Simulation summary

At the PET-OMAD-S (machine-learned potential) level, BeZn2STe2 (P63mc) (+1.5% biaxial strain in the (11-20) plane) shows a strain energy of 3.858 meV/atom and an avg. in-plane stress (+ = tension) of 1.741 GPa.